DFT results

At the N12 level, Ge1 Si2 Ta2 V1 (Cmmm) shows a density of states within about 0.2 eV of the Fermi energy of 0.559 states/eV per atom.